First-principles data

compound	case	method	work function φ [eV]
niobium disulphide	nanosheet, 180°-twisted bilayer, S-on-Nb stacking	PBE+D3(BJ)	6.08